Task: estimate the MVS result for Mo substituting for Cr in WCr4Ga (F-43m) (1 in 16).
Answer: D(E) averaged from about 0.4 eV below to about 0.4 eV above E_F 0.685 states/eV per atom